DFT results

orthorhombic Y₅Ge₄ [Cmce], species: N2 by r²SCAN -> energy release (−ΔE) on reactive uptake of N₂ 5.38 eV per molecule, first-step gravimetric N₂ capacity 1.9 %
La4Ni3Rh [Pmm2], species: N2 O2 by r²SCAN -> energy release (−ΔE) on reactive uptake of N₂ 5.67 eV per molecule, first-step gravimetric N₂ capacity 2.3 %, energy release (−ΔE) on reactive uptake of O₂ 11.97 eV per molecule, first-step gravimetric O₂ capacity 3.9 %
Ca2ZnGa3 [Cm], species: N2 by r²SCAN -> energy release (−ΔE) on reactive uptake of N₂ 2.51 eV per molecule, first-step gravimetric N₂ capacity 1.2 %